DFT results

spinel tricobalt tetraoxide (+2.4% biaxial strain parallel to (111), zero out-of-plane strain) was studied in PW91, where its maximum local spin moment equals 2.313 μB. When unstrained Co3O4 (spinel, Fd-3m) is measured, the ordered moment is 3.4 μB (for Co, neutron diffraction).